β-Ga2Se3 (Cc), -1.5% (100) biaxial strain, out-of-plane dimension fixed
functional: HSE06@PBE
computed band gap: 1.81 eV
measured: unstrained Ga2Se3 (β, Cc): band gap 2.04 eV (77 K, indirect, electroabsorption)

SrMgS2 (P4/mmm), on the lattice of SrMgSe2
functional: DFT-r2SCAN
computed band gap: 1.80 eV

HfZrTi2O8 (Pm)
functional: revPBE
computed band gap: 2.09 eV

cubic YAl3N4 (Pm-3m)
functional: DFT-r2SCAN
computed band gap: 2.16 eV

monoclinic Pb2ZrGeN4 (Cm), -3% (100) biaxial strain, out-of-plane dimension fixed
functional: DFT (LDA)
computed band gap: 1.42 eV

monoclinic Pb3ZrTi2O9 (Cm)
functional: DFT-r2SCAN
computed band gap: 2.47 eV

orthorhombic ordered Sn0.4Si0.1Ge0.5 (Imm2), +3% [010] uniaxial strain
functional: rev-vdW-DF2
computed band gap: 0.00 eV

tetragonal Pb2HfTiO6 (I4mm)
functional: DFT-r2SCAN
computed band gap: 2.64 eV